Relaxed structures from a DFT study of SiH2Cl adsorbed on Co/Si-terminated CoSi(100) precovered with 2.6 acac per nm²

They can include metastable forms and reference structures, such as a clean host or a free molecule. Learned potentials proposed many of the starting structures, and made any amorphous part.

A slab (C20ClCo64H30O8Si65), relaxed in rev-vdW-DF2 with the first 64 atoms held:
188
Lattice="12.4992 0 0 0 12.4992 0 0 0 25" pbc="T T F"
Co 0 2.219 6
Co 6.25 2.219 6
Co 3.125 5.344 6
Co 9.374 5.344 6
Co 0 8.469 6
Co 6.25 8.469 6
Co 3.125 11.594 6
Co 9.374 11.594 6
Si 0.983 0 6.055
Si 7.232 0 6.055
Si 4.107 3.125 6.055
Si 10.357 3.125 6.055
Si 0.983 6.25 6.055
Si 7.232 6.25 6.055
Si 4.107 9.374 6.055
Si 10.357 9.374 6.055
Si 4.687 0.58 6.874
Si 10.937 0.58 6.874
Co 2.468 1.562 6.929
Co 8.718 1.562 6.929
Si 1.562 3.704 6.874
Si 7.812 3.704 6.874
Co 5.593 4.687 6.929
Co 11.842 4.687 6.929
Si 4.687 6.829 6.874
Si 10.937 6.829 6.874
Co 2.468 7.812 6.929
Co 8.718 7.812 6.929
Si 1.562 9.954 6.874
Si 7.812 9.954 6.874
Co 5.593 10.937 6.929
Co 11.842 10.937 6.929
Co 4.687 2.468 8.21
Co 10.937 2.468 8.21
Co 1.562 5.593 8.21
Co 7.812 5.593 8.21
Co 4.687 8.718 8.21
Co 10.937 8.718 8.21
Co 1.562 11.842 8.21
Co 7.812 11.842 8.21
Si 0.58 1.562 8.264
Si 6.829 1.562 8.264
Si 3.704 4.687 8.264
Si 9.954 4.687 8.264
Si 0.58 7.812 8.264
Si 6.829 7.812 8.264
Si 3.704 10.937 8.264
Si 9.954 10.937 8.264
Co 5.344 0 9.139
Co 11.594 0 9.139
Si 3.125 0.983 9.084
Si 9.374 0.983 9.084
Co 2.219 3.125 9.139
Co 8.469 3.125 9.139
Si 0 4.107 9.084
Si 6.25 4.107 9.084
Co 5.344 6.25 9.139
Co 11.594 6.25 9.139
Si 3.125 7.232 9.084
Si 9.374 7.232 9.084
Co 2.219 9.374 9.139
Co 8.469 9.374 9.139
Si 0 10.357 9.084
Si 6.25 10.357 9.084
Co 0.011 2.227 10.413
Co 6.224 2.213 10.436
Co 3.129 5.331 10.412
Co 9.391 5.339 10.412
Co 0.019 8.477 10.413
Co 6.273 8.482 10.419
Co 3.149 11.613 10.431
Co 9.369 11.59 10.431
Si 4.108 3.11 10.534
Si 10.353 3.119 10.49
Si 0.969 6.246 10.485
Si 7.236 6.236 10.482
Si 4.109 9.396 10.472
Si 10.364 9.373 10.486
Si 0.985 12.487 10.501
Si 7.22 12.472 10.547
Si 10.963 0.548 11.317
Si 4.709 0.61 11.346
Co 2.491 1.536 11.339
Si 1.563 3.68 11.289
Si 7.802 3.699 11.275
Co 5.609 4.669 11.346
Si 4.715 6.803 11.299
Si 10.951 6.809 11.312
Co 2.469 7.771 11.281
Co 8.736 7.766 11.282
Si 1.569 9.928 11.297
Si 7.837 9.964 11.28
Co 11.857 10.913 11.342
Co 8.727 1.479 11.363
Co 11.851 4.672 11.371
Co 5.613 10.925 11.376
Co 4.706 8.699 12.528
Co 10.988 2.47 12.557
Co 1.562 5.577 12.588
Co 7.86 5.621 12.602
Co 10.976 8.697 12.562
Co 1.601 11.8 12.618
Si 6.809 1.636 12.742
Si 3.683 4.753 12.708
Si 0.586 1.524 12.809
Si 9.977 4.703 12.795
Si 6.854 7.753 12.777
Si 10.014 10.912 12.838
Co 7.84 11.804 12.818
Co 4.743 2.634 12.876
Si 0.585 7.782 12.871
Si 3.748 10.916 12.861
Co 8.522 3.1 13.273
Co 8.507 9.287 13.301
Si 3.205 0.861 13.44
Co 2.242 3.009 13.437
Si 3.178 7.175 13.409
Co 2.259 9.287 13.36
Si 9.525 0.96 13.537
Co 5.362 6.151 13.492
Co 11.535 6.181 13.532
Si 9.436 7.179 13.543
Si 6.354 10.098 13.455
Co 11.64 12.392 13.478
Co 5.345 12.498 13.503
Si 0.157 3.979 13.6
Si 0.09 10.23 13.611
Si 6.461 4.086 13.699
C 7.912 12.211 14.941
O 8.707 0.905 15.045
H 2.075 3.223 14.957
Si 3.826 3.238 14.962
O 5.972 10.138 15.11
C 11.227 5.077 15.229
O 12.287 4.158 15.268
O 12.317 10 15.347
C 6.487 12.48 15.288
O 11.728 0.323 15.377
H 9.811 3.456 15.38
O 6.534 3.655 15.425
O 5.531 6.62 15.359
O 9.352 7.368 15.383
C 5.54 11.438 15.39
H 4.03 4.601 15.529
C 11.551 6.469 15.59
H 9.692 11.154 15.583
H 8.206 10.144 15.678
H 6.273 0.939 15.772
H 9.111 5.054 15.813
H 2.219 8.905 15.845
H 3.562 10.796 15.835
C 8.615 11.158 15.805
C 10.011 4.433 15.853
C 10.492 7.321 16.017
H 0.031 6.624 16.053
C 0.723 10.364 16.262
C 4.358 11.389 16.304
C 12.449 0.247 16.407
C 6.034 6.529 16.511
C 6.865 4.112 16.618
H 3.974 12.379 16.55
C 1.627 9.264 16.717
Cl 3.935 2.207 16.822
H 0.047 2.356 16.771
H 6.346 8.618 16.839
C 0.79 11.635 16.768
H 8.17 2.443 16.944
H 10.263 4.233 16.911
H 10.608 9.252 16.898
H 8.49 11.444 16.869
C 6.677 5.392 17.094
H 1.04 8.397 17.055
C 10.571 8.198 17.219
H 4.659 10.872 17.235
C 12.387 1.428 17.342
C 5.898 7.764 17.37
C 7.44 3.046 17.504
H 4.828 8.001 17.485
H 2.314 9.578 17.512
H 1.492 11.805 17.586
H 11.369 1.485 17.765
H 6.627 2.367 17.81
H 11.445 7.975 17.842
H 9.65 8.069 17.809
H 7.021 5.543 18.117
H 0.613 1.356 18.162
H 7.901 3.469 18.405
H 6.352 7.647 18.362

A slab (C20ClCo64H30O8Si65), relaxed in rev-vdW-DF2 with the first 64 atoms held:
188
Lattice="12.4992 0 0 0 12.4992 0 0 0 25" pbc="T T F"
Co 0 2.219 6
Co 6.25 2.219 6
Co 3.125 5.344 6
Co 9.374 5.344 6
Co 0 8.469 6
Co 6.25 8.469 6
Co 3.125 11.594 6
Co 9.374 11.594 6
Si 0.983 0 6.055
Si 7.232 0 6.055
Si 4.107 3.125 6.055
Si 10.357 3.125 6.055
Si 0.983 6.25 6.055
Si 7.232 6.25 6.055
Si 4.107 9.374 6.055
Si 10.357 9.374 6.055
Si 4.687 0.58 6.874
Si 10.937 0.58 6.874
Co 2.468 1.562 6.929
Co 8.718 1.562 6.929
Si 1.562 3.704 6.874
Si 7.812 3.704 6.874
Co 5.593 4.687 6.929
Co 11.842 4.687 6.929
Si 4.687 6.829 6.874
Si 10.937 6.829 6.874
Co 2.468 7.812 6.929
Co 8.718 7.812 6.929
Si 1.562 9.954 6.874
Si 7.812 9.954 6.874
Co 5.593 10.937 6.929
Co 11.842 10.937 6.929
Co 4.687 2.468 8.21
Co 10.937 2.468 8.21
Co 1.562 5.593 8.21
Co 7.812 5.593 8.21
Co 4.687 8.718 8.21
Co 10.937 8.718 8.21
Co 1.562 11.842 8.21
Co 7.812 11.842 8.21
Si 0.58 1.562 8.264
Si 6.829 1.562 8.264
Si 3.704 4.687 8.264
Si 9.954 4.687 8.264
Si 0.58 7.812 8.264
Si 6.829 7.812 8.264
Si 3.704 10.937 8.264
Si 9.954 10.937 8.264
Co 5.344 0 9.139
Co 11.594 0 9.139
Si 3.125 0.983 9.084
Si 9.374 0.983 9.084
Co 2.219 3.125 9.139
Co 8.469 3.125 9.139
Si 0 4.107 9.084
Si 6.25 4.107 9.084
Co 5.344 6.25 9.139
Co 11.594 6.25 9.139
Si 3.125 7.232 9.084
Si 9.374 7.232 9.084
Co 2.219 9.374 9.139
Co 8.469 9.374 9.139
Si 0 10.357 9.084
Si 6.25 10.357 9.084
Co 0.025 2.214 10.42
Co 6.233 2.202 10.436
Co 3.142 5.338 10.427
Co 9.389 5.363 10.419
Co 6.259 8.478 10.426
Co 12.494 8.46 10.431
Co 3.149 11.616 10.418
Co 9.383 11.596 10.404
Si 0.988 0.004 10.48
Si 7.238 0.004 10.458
Si 4.092 3.1 10.542
Si 10.365 3.121 10.472
Si 0.987 6.246 10.489
Si 7.226 6.267 10.476
Si 10.35 9.344 10.542
Si 4.108 9.366 10.502
Si 4.707 0.583 11.322
Si 10.941 0.575 11.271
Co 8.758 1.553 11.303
Si 1.573 3.687 11.321
Si 7.824 3.678 11.295
Co 5.581 4.628 11.322
Co 11.851 4.651 11.279
Si 4.69 6.801 11.303
Si 10.951 6.841 11.293
Co 2.482 7.784 11.344
Si 1.592 9.913 11.309
Si 7.817 9.942 11.295
Co 5.578 10.935 11.342
Co 2.517 1.552 11.413
Co 8.738 7.796 11.375
Co 11.851 10.856 11.361
Co 7.827 5.583 12.532
Co 1.591 11.824 12.532
Co 7.833 11.87 12.54
Co 10.963 2.5 12.591
Co 1.584 5.576 12.571
Co 4.728 8.693 12.625
Si 6.922 1.492 12.705
Si 9.923 11.022 12.719
Si 0.568 1.576 12.769
Si 9.971 4.654 12.772
Si 0.628 7.784 12.838
Co 10.957 8.687 12.826
Si 3.723 10.889 12.839
Co 4.736 2.38 12.871
Si 3.694 4.642 12.902
Si 6.857 7.812 12.855
Co 11.596 6.182 13.324
Co 11.604 12.475 13.294
Si 6.33 4.058 13.424
Co 5.379 6.164 13.368
Co 8.49 3.027 13.451
Co 2.098 3.056 13.542
Si 0.014 4.069 13.543
Si 9.432 6.999 13.523
Co 2.262 9.263 13.479
Co 8.481 9.377 13.465
Si 0.151 10.326 13.52
Si 6.356 10.301 13.456
Co 5.392 12.39 13.532
Si 3.169 0.763 13.577
Si 9.502 0.935 13.647
Si 3.211 7.103 13.594
C 11.055 9.131 14.933
Si 5.558 1.603 14.99
O 11.881 10.304 15.047
H 5.503 12.332 15.094
O 2.648 0.885 15.203
C 1.663 1.884 15.187
O 8.97 7.145 15.174
C 9.64 9.466 15.215
H 0.148 0.337 15.316
O 9.223 0.486 15.339
O 8.7 3.589 15.291
O 2.937 6.894 15.328
H 6.958 1.887 15.396
O 12.404 4.263 15.377
C 8.624 8.491 15.358
O 2.308 9.677 15.382
C 2.051 3.245 15.604
H 5.499 6.018 15.622
H 0.274 8.002 15.606
H 9.456 10.464 15.618
H 11.233 7.077 15.722
C 0.405 1.299 15.8
H 12.04 1.969 15.774
C 11.698 8.069 15.825
H 6.564 8.207 15.938
C 1.05 4.165 16.006
H 3.021 3.348 16.09
C 3.87 7.258 16.215
C 7.48 8.681 16.313
C 9.168 3.412 16.446
C 2.997 9.594 16.433
C 9.605 0.892 16.538
C 4.876 6.202 16.537
H 7.278 9.75 16.475
H 4.391 5.239 16.754
H 1.154 6.122 16.844
C 3.88 8.508 16.775
H 0.65 1.062 16.852
H 8.585 5.415 16.95
H 11.589 8.389 16.881
H 3.171 11.68 16.891
H 10.857 11.702 16.942
Cl 4.797 1.929 16.965
C 9.607 2.18 17.024
C 1.211 5.073 17.176
H 10.302 5.057 17.186
C 9.283 4.648 17.305
H 7.736 8.216 17.284
H 5.551 6.481 17.356
C 2.866 10.748 17.394
C 10.044 12.265 17.43
H 4.579 8.686 17.593
H 9.208 11.563 17.579
H 2.158 4.903 17.701
H 1.802 10.869 17.652
H 0.374 4.903 17.873
H 9.96 2.271 18.052
H 3.453 10.606 18.31
H 10.379 0.127 18.409
H 9.124 4.427 18.37

A slab (C20ClCo64H30O8Si65), relaxed in rev-vdW-DF2 with the first 64 atoms held:
188
Lattice="12.4992 0 0 0 12.4992 0 0 0 25" pbc="T T F"
Co 0 2.219 6
Co 6.25 2.219 6
Co 3.125 5.344 6
Co 9.374 5.344 6
Co 0 8.469 6
Co 6.25 8.469 6
Co 3.125 11.594 6
Co 9.374 11.594 6
Si 0.983 0 6.055
Si 7.232 0 6.055
Si 4.107 3.125 6.055
Si 10.357 3.125 6.055
Si 0.983 6.25 6.055
Si 7.232 6.25 6.055
Si 4.107 9.374 6.055
Si 10.357 9.374 6.055
Si 4.687 0.58 6.874
Si 10.937 0.58 6.874
Co 2.468 1.562 6.929
Co 8.718 1.562 6.929
Si 1.562 3.704 6.874
Si 7.812 3.704 6.874
Co 5.593 4.687 6.929
Co 11.842 4.687 6.929
Si 4.687 6.829 6.874
Si 10.937 6.829 6.874
Co 2.468 7.812 6.929
Co 8.718 7.812 6.929
Si 1.562 9.954 6.874
Si 7.812 9.954 6.874
Co 5.593 10.937 6.929
Co 11.842 10.937 6.929
Co 4.687 2.468 8.21
Co 10.937 2.468 8.21
Co 1.562 5.593 8.21
Co 7.812 5.593 8.21
Co 4.687 8.718 8.21
Co 10.937 8.718 8.21
Co 1.562 11.842 8.21
Co 7.812 11.842 8.21
Si 0.58 1.562 8.264
Si 6.829 1.562 8.264
Si 3.704 4.687 8.264
Si 9.954 4.687 8.264
Si 0.58 7.812 8.264
Si 6.829 7.812 8.264
Si 3.704 10.937 8.264
Si 9.954 10.937 8.264
Co 5.344 0 9.139
Co 11.594 0 9.139
Si 3.125 0.983 9.084
Si 9.374 0.983 9.084
Co 2.219 3.125 9.139
Co 8.469 3.125 9.139
Si 0 4.107 9.084
Si 6.25 4.107 9.084
Co 5.344 6.25 9.139
Co 11.594 6.25 9.139
Si 3.125 7.232 9.084
Si 9.374 7.232 9.084
Co 2.219 9.374 9.139
Co 8.469 9.374 9.139
Si 0 10.357 9.084
Si 6.25 10.357 9.084
Co 0.024 2.216 10.413
Co 6.245 2.203 10.431
Co 3.143 5.351 10.432
Co 9.416 5.367 10.409
Co 0.009 8.474 10.433
Co 6.261 8.486 10.414
Co 3.124 11.599 10.415
Co 9.382 11.584 10.414
Si 4.106 3.119 10.499
Si 10.37 3.118 10.459
Si 0.99 6.248 10.501
Si 7.247 6.267 10.462
Si 4.097 9.378 10.499
Si 10.356 9.371 10.523
Si 0.971 12.483 10.491
Si 7.235 12.478 10.491
Si 10.934 0.536 11.312
Si 4.686 0.591 11.284
Co 8.744 1.531 11.316
Co 2.489 1.555 11.323
Si 1.578 3.677 11.316
Si 7.836 3.687 11.283
Co 5.606 4.637 11.302
Co 11.863 4.651 11.321
Si 4.703 6.806 11.287
Si 10.981 6.821 11.325
Si 1.558 9.907 11.333
Si 7.81 9.938 11.328
Co 5.568 10.947 11.339
Co 2.472 7.777 11.402
Co 8.74 7.816 11.373
Co 11.825 10.916 11.368
Co 10.955 2.443 12.535
Co 7.884 5.611 12.511
Co 1.598 5.545 12.588
Co 4.717 8.701 12.589
Co 1.55 11.784 12.59
Co 7.814 11.799 12.602
Si 6.923 1.49 12.73
Si 9.97 4.667 12.743
Si 6.835 7.822 12.743
Co 10.967 8.719 12.659
Si 0.569 1.53 12.793
Co 4.759 2.456 12.759
Si 3.734 4.678 12.838
Si 3.711 10.859 12.847
Si 0.583 7.76 12.867
Si 9.936 10.879 12.91
Si 3.093 0.825 13.387
Co 8.497 3.066 13.423
Si 6.387 4.079 13.409
Co 5.434 6.162 13.361
Co 2.239 2.98 13.491
Si 0.062 3.961 13.541
Co 11.609 6.1 13.464
Co 2.212 9.258 13.538
Co 11.586 12.42 13.475
Co 5.309 12.465 13.468
Si 9.431 0.909 13.565
Si 3.339 7.097 13.603
Si 9.515 7.136 13.565
Co 8.346 9.293 13.576
Si 0.052 10.27 13.649
Si 6.232 10.304 13.601
Si 5.263 1.687 14.897
H 5.436 12.475 15.024
H 6.491 6.427 15.167
O 8.979 7.113 15.201
C 7.943 8.049 15.168
O 2.273 3.486 15.332
O 3.116 7.225 15.304
C 2.09 8.187 15.324
O 11.538 0.215 15.39
O 8.682 3.152 15.379
O 11.239 5.8 15.367
C 9.235 0.827 15.54
H 6.54 2.096 15.545
C 12.427 3.774 15.533
O 6.089 10.275 15.482
O 0.215 10.367 15.488
C 2.467 9.56 15.582
H 12.082 2.74 15.742
H 0.785 6.572 15.657
C 6.684 7.382 15.713
H 5.781 7.998 15.702
C 8.286 9.397 15.667
H 8.487 0.049 15.8
H 1.65 0.137 15.88
H 12.46 8.13 15.91
H 3.499 9.788 15.866
C 1.475 10.521 15.858
C 0.904 7.59 16.03
C 10.554 0.402 16.131
C 8.751 2.143 16.113
C 1.333 3.859 16.059
C 11.487 4.796 16.067
C 7.21 10.193 16.133
H 9.249 9.489 16.183
C 1.812 11.783 16.566
Cl 4.17 1.758 16.741
H 6.908 7.075 16.752
H 2.849 11.795 16.915
H 1.16 7.54 17.107
H 9.727 4.817 17.256
H 6.776 11.912 17.343
C 1.658 4.336 17.441
C 10.812 4.714 17.406
C 7.229 10.912 17.443
H 1.126 11.932 17.415
C 8.32 2.283 17.548
H 2.739 4.485 17.537
C 10.752 0.118 17.598
H 7.747 3.212 17.665
H 1.127 5.27 17.673
H 11.209 11.618 17.686
H 7.695 1.431 17.852
H 11.041 3.78 17.935
H 8.239 10.97 17.866
H 11.463 0.838 18.037
H 11.132 5.565 18.029
H 9.819 0.148 18.171
H 9.186 2.314 18.228
H 1.33 3.58 18.176
H 6.594 10.352 18.153
